First-principles data

ZnSiN2 (zinc silicon nitride) (#156), uniaxial strain ∥ [0001]: +1%
functional: GGA-PBE
⟨ε⊥⟩: -0.180 %

anti-K2NiF4-type Ca4Bi2O, uniaxial strain ∥ [001]: -1.5%
functional: GGA-PBEsol
⟨ε⊥⟩: 0.324 %

brucite-type CdH2O2, uniaxial strain ∥ [11-20]: +4.5%
functional: r²SCAN+rVV10
⟨ε⊥⟩: -1.497 %

Mg1 O4 Zn3 (#156), uniaxial strain ∥ [0001]: -3%
functional: GGA-PBE
⟨ε⊥⟩: 0.956 %